Computed values

With DFT-PBEsol, we obtain for the (100) face of AlNNiO [P4/nmm, tetragonal] (d<sub>slab</sub> = 3.5 Å) a calculated band gap E<sub>g</sub> of 0.4 eV.